Simulation summary

compound	space group	system	method	remark	result
Mn2Ir4HgGe	R-3m	biaxially strained by -1.5% in the (0001) plane	DFT-PBE	-	mean atomic volume 14.7 Å³/atom
Ge3Si	R3m	-	DFT-r2SCAN	without LO-TO splitting	ω_max(Γ) 403 1/cm